Computed values

hexagonal ZrW3C4 (P63/mmc, no. 194) / DFT-PBE / magnetic moment per atom 0.0 μB per atom
cubic NaCuTe (F-43m, no. 216) / DFT-PBE / magnetic moment per atom 0.0 μB per atom
LuTi2B6 (P6/mmm) / DFT-r2SCAN / magnetic moment per atom 0.0 μB per atom
Tl2VOF5 (Imm2) / r2SCAN+rVV10 / magnetic moment per atom 0.0 μB per atom